Within r²SCAN, a Ga atom (bonded to 4 O; 1.91 Å from the defect) at an O vacancy (charge +2; the missing O was bonded to 3 Ga; nearest metals Ga at 1.9 Å, Ga at 1.9 Å, Ga at 2.4 Å, Zn at 2.7 Å and Zn at 3.1 Å) in amorphous mixed oxide of indium, gallium and zinc in the atomic proportions 1:3:2 (remark: not checked against measurements; a learned potential made the glass; without the cell's charged background, about 0.2 eV higher per unit of positive charge; with the core hole its sign may differ) is found to have an initial-state ΔBE(Ga 1s) vs. the Ga mean in the defect-free film of 0.64 eV and a Ga 1s BE shift (initial state only, same atom, defective minus pristine) of 0.75 eV.
A Ga atom (neighbours O at 1.79, 1.82, 1.83 and 1.96 Å; nearest metal Zn at 3.17 Å; 2.59 Å from the defect) at interstitial H (charge +1; as a hydroxyl; nearest metals Zn at 2.5 Å, In at 2.6 Å, Ga at 2.6 Å, Zn at 2.6 Å and Zn at 2.8 Å) in low-density non-crystalline InGaZnO4 (mass density 4.75 g/cm³) was studied in r²SCAN (remark: not checked against measurements; a learned potential made the glass; includes a lasting rearrangement of the glass; without the cell's charged background, about 0.2 eV higher per unit of positive charge; with the core hole its sign may differ), where its initial-state ΔBE(Ga 1s) vs. the Ga mean in the defect-free film equals -0.08 eV and its Ga 1s BE shift (initial state only, same atom, defective minus pristine) equals -0.34 eV.
Within r²SCAN, a Ga atom (bonded to 4 O; 3.25 Å from the defect) at an O vacancy holding two H (charge 0; as two H on metals; the missing O was bonded to 3 Ga; nearest metals Ga at 2.0 Å, Ga at 2.0 Å, Ga at 2.5 Å, Ga at 3.2 Å and Ga at 3.6 Å) in amorphous In-Ga oxide (In:Ga = 1:5) (remark: not checked against measurements; a learned potential made the glass; with the core hole its sign may differ) is found to have an initial-state ΔBE(Ga 1s) vs. the Ga mean in the defect-free film of 0.18 eV and a Ga 1s BE shift (initial state only, same atom, defective minus pristine) of -0.03 eV.
Within r²SCAN, a Ga atom (with a share of the trapped electrons; neighbours O at 1.86, 1.88 and 1.93 Å; nearest metal Ga at 2.45 Å; 1.53 Å from the defect) at an O vacancy (charge 0; the missing O was bonded to 3 Ga; nearest metals Ga at 1.5 Å, Ga at 1.9 Å, Ga at 2.5 Å, Ga at 3.1 Å and Ga at 3.5 Å) in gallium zinc oxide (amorphous, 5 Ga per 1 Zn) (remark: not checked against measurements; a learned potential made the glass; with the core hole its sign may differ) is found to have an initial-state ΔBE(Ga 1s) vs. the Ga mean in the defect-free film of -0.19 eV and a Ga 1s BE shift (initial state only, same atom, defective minus pristine) of -0.16 eV.